DFT results

With r2SCAN+rVV10, we obtain for rhombohedral TlAuO2 (R-3m, rhombohedral) a formation enthalpy of -0.52 eV atom⁻¹.
With r2SCANh, we obtain for cubic Cu24Ta7PSe32 (P-43m, cubic) a calculated E_gap of 1.95 eV.
With a hydrogen-like model (on r2SCAN+rVV10's band mass), we obtain for Sb vacancy in SbSiTe3 (R-3) (remark: a hydrogen-like estimate) an acceptor level above the VBM of 0.01 eV and a depth of the defect's deepest level from the nearer band edge of 0.11 eV.
With DFT (PBEsol), we obtain for rhombohedral Sc8Ti9WB36 (R-3m, rhombohedral) a net spin moment of 0.00 Bohr magnetons per atom.
With r2SCAN meta-GGA, we obtain for the (110) surface plane of cubic CoGe (cobalt monogermanide) (Pm-3m, cubic) a r²SCAN adsorption energy of O of 0.30 eV, a r²SCAN adsorption energy of N of 0.57 eV and a r2SCAN adsorption energy of N relative to that of O of 0.271 eV.
With r2SCANh, we obtain for tetragonal MnIrO4 (I4_1md, tetragonal) a calculated E_gap of 0.96 eV.
Calculations on YSc15In32O72 (P3) with r2SCAN meta-GGA yield a net spin moment of 0.00 Bohr magnetons per atom.
Calculations on tetragonal Be15InSn16P32 (P-4, tetragonal) with r2SCAN meta-GGA yield a formation enthalpy of -0.27 eV atom⁻¹.
Calculations on orthorhombic CoGeAs (Pmn2_1, orthorhombic) with r2SCAN meta-GGA yield a ρ of 7.60 g/cc, a formation energy ΔEcp relative to the most competing phases of 69 meV atom⁻¹, an E_coh of 3.92 eV atom⁻¹ and a total DOS at the Fermi energy of 0.30 per eV per atom.
Calculations on a neutral Ga vacancy in ScGa (Pm-3m) (Ga-rich) with r2SCAN meta-GGA yield a ΔEf of 1.07 eV.
Calculations on tetragonal HfNbGe (I4/mmm, tetragonal) with r2SCAN meta-GGA yield a modulus of rigidity (G) of 69 GPa and a modulus of elasticity of 180 GPa.
With r2SCAN, from the Fermi surface, we obtain for orthorhombic Mn2Co3Si (Cmmm, orthorhombic) a mean plasma energy ħω_p of 2.92 eV.